- Mg3Sn (P63/mmc), neutral Mg interstitial, 24-atom cell: r2SCAN max. displacement of host atoms 0.789 Å
- hexagonal TaNbC2 (11-20) surface (P-6m2, hexagonal), film thickness 11.0 Å: PBEsol (remark: doubtful: it includes the strain energy of another functional's geometry) surface formation energy 2.47 J/m^2
- HfSiO4 (I41/amd), neutral Si vacancy, 36-atom cell: r2SCAN total spin magnetic moment of the cell 4 μ_B, largest local spin magnetic moment μ_spin 0.830 μ_B
- orthorhombic Hg4STe3 (Fmm2, orthorhombic): PBE calculated E_gap 0.00 eV
- TaNbS4 (P63/mmc), neutral Ta vacancy, 36-atom cell, from the pure elements: PET-OMAD-S (machine-learned potential) (remark: doubtful: it includes the strain energy of another functional's geometry) E_f 5.42 eV
- GaB2Al3As6 (P31m): SevenNet-0 (machine-learned potential) modulus of rigidity (Hill average) 31.58 GPa, isotropic Young's modulus in the Voigt–Reuss–Hill (VRH) scheme 82.90 GPa, Γ-point frequency of the computational cell's topmost phonon branch 558.7 cm^-1, ΔE_mix vs. P3m1 GaAlAs2 and P3m1 BAlAs2 6.698 meV atom⁻¹
- tetragonal In3P2As (I4/mmm, tetragonal), point defect Si_In (next to 1 As and 5 P), 1 out of 15: PBEsol density of electronic states g(E) within roughly 0.4 eV on either side of the Fermi level 0.441 states/eV per atom
- orthorhombic SrHfTe6 (Amm2, orthorhombic): PBE+D3(BJ) cell parameter a 4.316 Å, b-axis lattice constant 4.256 Å, lattice constant c 25.22 Å, mass density 7.395 g/cc, average distance from each atom to its closest neighbor 3.056 Å, mean interlayer distance 12.61 Å